Task: estimate the DFT (PBEsol) result for hexagonal intermetallic NaZn₄Al (P6̄m2).
Answer: intrinsic resistivity at 300 K 16.5 micro-ohm cm